Calculated properties

We ran DFT-r2SCAN on KHf₅Ta₃Sb₄S₂₄ [P312] and found that its net magnetic moment is 0.0 μB/atom. We ran r²SCAN+rVV10 on SrBi₃Te₄ [Pm3̄m] and found that its net magnetic moment is 0.0 μB/atom. We ran DFT-r2SCAN on Cs₂K₂Mg₃F₁₀ [I4/mmm] and found that its net magnetic moment is 0.0 μB/atom. When Ba₂₃YBiTh₇S₅₆ [Cm] is calculated with r²SCAN+rVV10, the net magnetic moment is 0.0 μB/atom. When Ga2S3 [C2/m] is calculated with DFT-r2SCAN, the net magnetic moment is 0.0 μB/atom. We ran r²SCANh on 1T-MnO₂ and found that its net magnetic moment is 1.0 μB/atom. We ran DFT-r2SCAN on AcMgNi₄ [F4̄3m] and found that its net magnetic moment is 0.1 μB/atom. We ran DFT-r2SCAN on ScInAl₂O₆ [Pmc2₁] and found that its net magnetic moment is 0.0 μB/atom. When TcIn₁₄Al₁₆SnSb₃₂ [P4̄2m] is calculated with r²SCAN+rVV10 (remark: the magnetic order is undecided), the net magnetic moment is 0.0 μB/atom. We ran DFT-r2SCAN on LaMg2Ni9 [R-3m] and found that its net magnetic moment is 0.3 μB/atom. When Hf₁₀Ta₂Be₄HgSi₈Te₄ [P2/m] is calculated with r²SCAN+rVV10, the net magnetic moment is 0.0 μB/atom. When MgIn10Se8S8 [R-3m] is calculated with DFT-r2SCAN, the net magnetic moment is 0.0 μB/atom.